Computed values

[HSE06-D3(BJ)//r2SCAN+rVV10] h-La2O3(0001), bare, etch step SOCl2(g) → Cl (on 2 La) + SOCl (on 1 La and 1 O), with the surface's La-O formed (SOCl2 breaking its S-Cl bond), simulation cell of 1.20 nm² (remark: not checked against measurements; a barrierless path may exist; the path starts from an adduct; the saddle covers only a later part of the step; the saddle covers only part of the step): reverse barrier = 1.67 eV
[CCSD(T)//ωB97X-D3(BJ)] the gas-phase ion-pair formation e⁻ + InMe3(SMe2) → InMe3⁻ + Me2S⁺ + e⁻ (remark: not checked against measurements): thermochemical threshold energy at 0 K = 8.95 eV
[r2SCAN on r2SCAN+rVV10 geometries] hydroxylated (-111) face of monoclinic-phase ZrO2 bearing 4.5 bridging OH groups per square nanometer, surface O atom (bonded to H and 2 Zr; donating an H bond to Cl; 0.3 Å below the adsorbate-free surface's top heavy atom) beside intact adsorbed BCl3, adsorption density 0.75 nm⁻² (remark: a bond of the surface opens): Bader charge of O (ground state) = -1.32 e, Bader charge of O (with the core hole, counting its charge) = -0.83 e
[r2SCAN+rVV10] t-KNbO3(001) (space group P4mm) between Co-terminated CoAl(001) electrodes in short circuit, 16 cation planes thick, ending in NbO2 below and KO above, CsCl-type CoAl strained to fit the film, abrupt single-domain model, polarized toward the top interface, reached by spontaneous reversal from the opposite polarity, at the interface that the polarization points away from (remark: not checked against measurements): areal density of contacts from the film's Nb to the electrode's Al = 6.3 per nm², shortest length of contacts from the film's Nb to the electrode's Al = 3.26 Å, mean length of contacts from the film's Nb to the electrode's Al = 3.26 Å
[GGA-PBEsol] Ti diffusion along the coincidence interface of Rh(111) with Ta-terminated WC-type TaN(0001), matched at 16:13 surface cells, rotated by 13.9°, TaN strained by 1.5% and 1.5% (remark: the same calculation in r2SCAN missed its lab check; an idealized interface): activation energy including any defect formation (along [-101]) = 3.34 eV, activation energy including any defect formation (along [1-21]) = 3.34 eV, activation energy in the easiest direction minus the bulk's = -0.73 eV, activation energy in the easiest direction minus the bulk's, plus the segregation energy = -0.60 eV
[r2SCAN+rVV10//rev-vdW-DF2] surface-bound SiHBr on (210)-oriented HfSi (silicon termination, axial lengths b < c < a) (remark: the same calculation in rev-vdW-DF2 missed its lab check): formation energy (against SiH4(g), HBr(g) and H2(g)) = -1.89 eV
[r2SCAN ΔSCF on r2SCAN+rVV10 geometries] adsorbate-free Pd(111), C atom (bonded to H, 2 C and Hf; one of 5 alike) of intact adsorbed HfCp(NMe2)3, adsorption density 0.95 nm⁻² (remark: not checked against measurements; the hole is probably overscreened in this small cell; a charge-transfer final state, so the main line may lie higher): core-level C 1s binding-energy shift (relative to C bonded to H, 2 C and Hf in gaseous HfCp(NMe2)3, after adding the adsorbate-free surface's work function) = 0.47 eV, final-state (screening) part of the C 1s shift (relative to C bonded to H, 2 C and Hf in gaseous HfCp(NMe2)3, after adding the adsorbate-free surface's work function) = -1.61 eV
[finite-field PBEsol] (10-10) face of AlN whose topmost Al atoms each carry one OH and whose topmost N atoms each carry one H, those unreacted N-H bonds that were held in place (6 per cell) around the step O-H* + Hf(NMe2)4 → O-Hf(NMe2)3* + HNMe2, in-plane cell area of 0.9 nm² (remark: not checked against measurements; the product may have lower forms; each bond is taken as a local mode): summed infrared intensity of their stretches (after the step, field normal to the surface) = 139 km/mol
[optB88-vdW//rev-vdW-DF2] splitting of (CH3)3CNH2* into CH3C(CH3)CH3* + NH2* on the mixed hafnium/nitrogen-terminated HfN(100) surface (remark: the same calculation in rev-vdW-DF2 missed its lab check): activation barrier from the adsorbed reactant = 1.23 eV, energy of the transition state relative to the gas-phase reactant = -0.17 eV
[rev-vdW-DF2 with HSE06 band edges] Zn4SeS3 (P-43m), Fe_i defect, ordered structure, atoms exchanged with the bulk elements (remark: a lower state may be missing; not checked against measurements): formation energy with Fermi level in mid gap = 2.69 eV, most stable charge with Fermi level in mid gap = 1 e
[PBEsol on HSE06 geometries] hexagonal GaN, V_Ga-Zn_Ga complex, charge -1, spin 3/2, about C1 symmetry, nucleus: Ga with 4 N at 1.90 to 1.97 Å, 1.9 Å from the atom with the most spin (remark: the isotropic part lacks core polarization): isotropic ⁶⁹Ga hyperfine coupling a = -31.8 MHz, axial ⁶⁹Ga hyperfine coupling b (A∥ = a + 2b) = 0.48 MHz
[PBEsol on r2SCAN geometries] Sb_i in amorphous Zr41Si11N48, initially placed in the largest voids and relaxed, averaged over sites (remark: the same calculation in r2SCAN missed its lab check; a learned potential made the glass; single hops understate the barrier to diffusion): barrier of the easiest single hop = 1.32 eV, solution energy at the easiest hop's saddle (against bulk Sb) = 1.81 eV
[r2SCAN meta-GGA] 2H-WS2 (P63/mmc), C on S's site next to a vacancy of W, 2H polytype, at the measured lattice, charge 0, C1 symmetry, local vibrational mode: the 3rd highest of 6: isotope shift of the harmonic wavenumber (¹³C in place of ¹²C at the defect's C) = -15.2 cm-1, isotope shift of the harmonic wavenumber (³⁴S in place of ³²S at an S 1.79 Å from the defect's C) = -1.3 cm-1
[r2SCAN+rVV10 on rescaled rev-vdW-DF2 geometries] Co in place of one Cu atom 3.6 Å below the Cu(100) surface (remark: the same calculation in rev-vdW-DF2 missed its lab check on pure metals; its moment differs between functionals, so its structure may too; a lower magnetic state may have been missed): substitution energy (Co taken from ferromagnetic solid Co, Cu returned to solid Cu) = 0.54 eV
[r2SCAN meta-GGA] C in place of Si at the WSi2(110) (tetragonal) / TaN(0001) (WC-type, Ta-terminated) coincidence interface, solute coverage 1 atom per 0.71 nm², 4:9 coincidence cell, 0.2° rotation, TaN strained 3.1% and 2.3% (remark: not checked against measurements; an idealized interface, with no sites tried inside the TaN; the solute relaxes over 1 Å off that site): segregation energy from a substitutional site in bulk WSi2 (negative if bound) (most stable site) = -2.65 eV
[HSE06 on r2SCAN geometries] amorphous In-Ga oxide (In:Ga = 1:1), O atom (bonded to 1 In and 2 Ga; 3.51 Å from the defect) at interstitial H (charge +1; as a hydroxyl; nearest metals In at 2.7 Å, In at 2.7 Å, In at 2.8 Å, Ga at 3.0 Å and Ga at 3.4 Å) (remark: such values missed their lab check; a learned potential made the glass; the sign means little, as η is near 1): quadrupole coupling C_Q of ¹⁷O = 4.43 MHz
[HISS] regular oxygen atom near the interface of amorphous SiO2 on β-phase Ga2O3(-201), 0.4 Å into the amorphous SiO2 from interface 1, total charge +1, reaction: O-H → H on another O, sought towards the channel's middle (remark: one path at one site in one model; not checked against measurements): reverse barrier = 0.54 eV
[HSE06 on r2SCAN geometries] amorphous In2O3, In atom (bonded to 5 O; to 6 O without the defect; 3.42 Å from the defect) at an O vacancy (charge +2; the missing O was bonded to 3 In; nearest metals In at 2.2 Å, In at 2.3 Å, In at 2.4 Å, In at 3.1 Å and In at 3.2 Å) (remark: such values missed their lab check, which had only other elements; a learned potential made the glass): quadrupole coupling C_Q of ¹¹⁵In = 299 MHz
[PBEsol on r2SCAN geometries] W2C (P-31m), yttrium impurity atoms dissolved, rich limits from the elemental reference phases or the onset of spontaneous vacancy formation, neglecting secondary compound phases (remark: the same calculation in r2SCAN missed its lab check): equilibrium activation energy of diffusion by W vacancies, from its most stable site (W-rich) = 4.91 eV, equilibrium activation energy of diffusion by W vacancies, from its most stable site (C-rich) = 4.80 eV
[r2SCAN meta-GGA] substitutional Ag on the Ru site in amorphous Ru50Ti50, avg. over sites (remark: not checked against measurements; a learned potential made the glass; only 2 sites gave a value; sites were chosen for an easy hop of the host's atom): barrier to hop into a neighbouring Ru vacancy = 0.39 eV
[PBE0-D3(BJ)/SMD//B3LYP-D4 with no outer waters] [TiO(H3PO4)(H2O)4]^2+ + H3PO4 <=> [Ti(H2PO4)(H3PO4)(OH)(H2O)3]^2+ + H2O (aqueous), ligand, in any protonation state: phosphate (remark: not checked against measurements, and ωB97M-V/SMD's mean absolute error on binding constants is 9.3 log units): log10 of the equilibrium constant at 25 °C = 5.5
[GGA-PBEsol] (V + Li)-doped rutile TiO2 (16-f.u. cell, Ti sites substituted with 3 V and 1 Li), lowest-energy configuration found, relaxed to zero stress, space group P1, parent rutile axes with a ≤ b (remark: not checked against measurements; functionals disagree on whether it's polar; the cell is polar, so this may be a frozen ferroelectric's response; undoped rutile TiO2 comes out much too soft; includes local shifts around the defects): ionic polarization from formal charges = 20.0 μC/cm²
[B2GP-PLYP-D3(BJ)//ωB97X-D3(BJ)] the gas-phase dissociative ionization e⁻ + VH(vinyl)3 → VH(vinyl)2 + C2H3⁺ + 2 e⁻ (remark: not checked against measurements): thermochemical threshold energy at 0 K = 10.94 eV
[rev-vdW-DF2] bilayer of HfSSe (S-Hf-Se from the bottom) in AbC AbC stacking, stacking listed bottom to top, anions in uppercase (remark: not checked against measurements): valence band maximum relative to the vacuum above = -5.894 eV, conduction band minimum relative to the vacuum above = -5.255 eV
[RPBE//rev-vdW-DF2] RuO4 adsorbed on Ru/Si-terminated CsCl-type RuSi(110) precovered with 7.2 CH3 per nm², in-plane cell area 0.97 nm² (remark: the same calculation in rev-vdW-DF2 missed its lab check on clean surfaces; the surface itself rearranges; an adsorbed state may be short-lived): adsorption energy (negative if bound) = -1.35 eV, change in adsorption energy from the clean surface (positive if weaker) = 1.80 eV
[LAK on r2SCAN geometries] amorphous Ga-Zn mixed oxide with a molar Ga-to-Zn ratio of 1:5, Zn atom (bonded to 3 O; to 4 O without the defect; 2.43 Å from the defect) at an O vacancy holding two H (charge +2; as one H on metal and a hydroxyl; the missing O was bonded to 4 Zn; nearest metals Zn at 1.9 Å, Zn at 2.0 Å, Zn at 2.4 Å, Zn at 2.7 Å and Zn at 3.5 Å) (remark: such values missed their lab check; a learned potential made the glass): quadrupole coupling C_Q of ⁶⁷Zn = 46.4 MHz
[ωB97X-D3(BJ)] gaseous PH(NEtMe)2, name: bis(ethylmethylamino)phosphine: Hirshfeld charge on the P atom = 0.14 e, Hirshfeld charge on the lone H on the central P = -0.02 e, Hirshfeld charge on each ethylmethylamido ligand = -0.07 e
[collision-limit rate theory on r2SCAN-D4//ωB97X-D3(BJ)] ligand redistribution between BH(CH3)2 and BH3 in the gas phase, giving 2 BH2CH3 (remark: not checked against measurements; no saddle was found, and the real rate may be far lower; the pair may be trapped as a complex): log10 of an upper bound on the rate constant in cm³ molecule⁻¹ s⁻¹ (100 °C, high-pressure limit) = -9.2, log10 of an upper bound on the rate constant in cm³ molecule⁻¹ s⁻¹ (200 °C, high-pressure limit) = -9.2, log10 of an upper bound on the rate constant in cm³ molecule⁻¹ s⁻¹ (300 °C, high-pressure limit) = -9.1, log10 of an upper bound on the rate constant in cm³ molecule⁻¹ s⁻¹ (400 °C, high-pressure limit) = -9.1
[PBEsol ΔSCF on r2SCAN+rVV10 geometries] fluorinated w-ZnO(10-10), 11.9 F nm⁻², surface Zn atom (bonded to 2 O and F, and to I of the adsorbate; 1.1 Å below the adsorbate-free surface's top heavy atom) beside reacted SiH2I2 (split into FH2ISi (with F from the slab, with no bond to the surface) and I (on Zn)), adsorption density 0.75 nm⁻² (remark: its lab check passed, but had no case like this; the surface is metastable, as it has a lower form; other products may be lower): core-level Zn 2p3/2 binding-energy shift (relative to the substrate's own line) = 0.26 eV
[ωB97M-V/SMD//B3LYP-D4] fourth transition state in the aqueous cleavage of the Si-N bond of Si(NH2)2(OH)-NH2 (a cluster model of silicon nitride) by acid hydrolysis with H3O⁺, 3 further explicit waters, etchant at 1 mol/L, associative path; at this point: Si-N breaks: Si-N Wiberg bond order (bond to the leaving group) = 0.08, intrinsic atomic orbital charge on the central Si = 1.87 e, intrinsic atomic orbital charge on the leaving N = -0.86 e
[transition-state theory with Eckart tunneling on ωB97M-V//ωB97X-D3(BJ)] oxidative addition of SiH2Cl2 to Ir(hfac)(CO)2 in the gas phase, giving IrH(SiHCl2)(hfac)(CO)2, hfac: hexafluoroacetylacetonate (remark: this method missed its lab check on rates; may be far slower at low pressure): log10 of the rate constant in cm³ molecule⁻¹ s⁻¹ (100 °C, high-pressure limit) = -22.3, log10 of the rate constant in cm³ molecule⁻¹ s⁻¹ (200 °C, high-pressure limit) = -20.9, log10 of the rate constant in cm³ molecule⁻¹ s⁻¹ (300 °C, high-pressure limit) = -19.9, log10 of the rate constant in cm³ molecule⁻¹ s⁻¹ (400 °C, high-pressure limit) = -19.2
[r2SCAN+rVV10//rev-vdW-DF2] surface reaction W(CH3)(CH)_ads → W(CH)_ads + CH3_ads over W(110) (remark: this method puts whole depositions too far uphill): reaction energy (each species adsorbed separately) = 0.09 eV